Simulation summary

1. RuNiCo in Imm2, No. 44: PBE formation energy 0.12 eV/atom
2. L12 PdPt3: rSCAN (remark: doubtful: it includes the strain energy of another functional's geometry) formation energy -0.02 eV/atom
3. PbTiO3 in Amm2: TPSS (remark: doubtful: it includes the strain energy of another functional's geometry) formation energy -2.37 eV/atom; vs experiment: PbTiO3 (P4mm): formation enthalpy -1195 kJ/mol (298 K)
4. Co3NiSi8 in Cmmm, No. 65: PBE (remark: doubtful: it includes the strain energy of another functional's geometry) formation energy -0.44 eV/atom
5. In2AlAsSb2 in I-4m2, No. 119: PET-MAD-S 1.6 (machine-learned potential) formation energy -0.28 eV/atom
6. Au2PdIn3Sn6 in Cm, No. 8: PBEsol formation energy -0.12 eV/atom
7. ScInN2 in C2, No. 5: PBE formation energy -0.75 eV/atom
8. MgTiTa2O8 in P2, No. 3: MACE-MPA-0 (machine-learned potential) formation energy -3.07 eV/atom
9. FeNbAs2Cl2 in P-6m2, No. 187: PBE+D3(BJ) formation energy -0.49 eV/atom
10. Ni2AuSn in P42/mmc, No. 131: r²SCAN formation energy 0.00 eV/atom
11. VMoGeSi3 in Amm2, No. 38: vdW-DF formation energy -0.11 eV/atom
12. VGeAl in Fdd2, No. 43: AM05 formation energy -0.29 eV/atom
13. Hf4C3N in Pm-3m, No. 221: PBEsol (remark: doubtful: it includes the strain energy of another functional's geometry) formation energy -1.30 eV/atom
14. InGaAl2O6 in R3: SevenNet-l3i5 (machine-learned potential) formation energy -2.31 eV/atom
15. LiCu5 in P6/mmm, No. 191: SCAN formation energy 0.04 eV/atom
16. TaSiC2 in P3m1: AM05 formation energy 0.02 eV/atom